DFT results

RPBE//rev-vdW-DF2 predicts that the reaction cyclo[CCCHCHCHCH]* → CCHCHCHCHC* on Ru(10-11) has an activation barrier from the adsorbed reactant of 1.31 eV. PBE0-D3(BJ)//ωB97X-D3(BJ) predicts that the gas-phase reaction WCl5 + Si(OCH3)(OSiH3)3 → W(OSi(OSiH3)3)Cl4 + CH3Cl (second reactant: a molecular model of a methoxy group; surface modeled: silica) (remark: not checked against measurements; strong spin-orbit coupling is left out) has a transition-state enthalpy at 298 K (relative to the separated reactants, doublet path, step 1 of 2) of 70.8 kJ/mol. ωB97M-V//ωB97X-D3(BJ) predicts that the gas-phase WCl5···SiH(CH3)3 adduct formed prior to ligand exchange to WHCl4 and SiCl(CH3)3 (total electron spin 1/2) (remark: not checked against measurements; strong spin-orbit coupling is left out) has an enthalpy at 298 K relative to the separated reactants of -43.8 kJ/mol. ωB97M-V//ωB97X-D3(BJ) gives the gas-phase dissociation ZrCp(NMe2)2⁻ → ZrCp(NMe2)⁻ + NMe2 (remark: not checked against measurements; a ground state's spin is unsure; more diffuse functions might bind the anion more; the ion is at best metastable) a dissociation energy at 0 K of 3.65 eV. r2SCAN+rVV10 predicts that one Sb atom on free-standing monolayer h-BN with a single B vacancy whose 3 rim atoms are replaced by O (remark: not checked against measurements; assumes that the spin changes freely) has a barrier to pass through the sheet from where it lands of 5.35 eV. transition-state theory on rev-vdW-DF2//r2SCAN+rVV10 predicts that the reaction C2H3O2* + H2O → AcOH + OH* at a full inhibitor layer of acetic acid (bound by AcOH + OH* → C2H3O2* + H2O; 5.6 per nm²) on Cu2O(100) with a bridging OH density of 5.6 nm⁻², as a model of the native oxide on Cu (in-plane cell area 1.43 nm², pressure of the gas 10 Pa) (remark: r2SCAN+rVV10 missed its lab check on layers' densities and losses; the reference surface relaxed to a lower form) has a Arrhenius activation energy of desorption of the gaseous product (250 °C) of 0.61 eV and a log10 of the rate constant of desorption of the gaseous product in s⁻¹ (250 °C) of 11.9. PBEsol (partly with r2SCAN force constants) + T-matrix and Boltzmann transport gives the arsenic monovacancy (V_As) in zinc blende indium arsenide (q = +3, without phonon-carrier scattering) (remark: the same calculation in r2SCAN missed its lab check on dopants that give free carriers; the defect's scattering is probably a little low; the host's gap nearly or wholly closes in this functional; a lower structure may have been missed; this charge state may not be the stable one) a lattice thermal conductivity at 300 K (1e17 defects/cm³) of 20.7 W/(m K), a lattice thermal conductivity at 300 K (1e18 defects/cm³) of 19.7 W/(m K), a lattice thermal conductivity at 300 K (1e19 defects/cm³) of 14.8 W/(m K), a lattice thermal conductivity at 300 K (1e20 defects/cm³) of 7.29 W/(m K) and a lattice thermal conductivity at 300 K (1e21 defects/cm³) of 2.83 W/(m K). PBEsol on r2SCAN+rVV10 geometries predicts that a substrate-free cubic CeO2 film (Fm-3m fluorite phase, (100) orientation, 6 cation layers) (H2O coverage of 1 per 29 Å² on each side) (remark: not checked against measurements) has an energy relative to the bulk cubic (fluorite, Fm-3m) phase and free H2O at 0 K of 230.9 meV per cation.